Computed values

When an arsenic-on-gallium antisite defect complexed with a tin dopant on a gallium site in zinc blende GaAs (charge 0, spin 1/2, about Cs symmetry, nucleus: As with 2 Ga at 2.45 Å and 1 Sn at 2.57 Å, 3.24 Å from the atom with the most spin) is calculated with r2SCAN on HSE06 geometries (remark: the isotropic part lacks core polarization; in a test radical the isotropic part was over 25% off the all-electron value), the isotropic ⁷⁵As hyperfine coupling a is 121 MHz and the axial ⁷⁵As hyperfine coupling b (A∥ = a + 2b) is 2.76 MHz.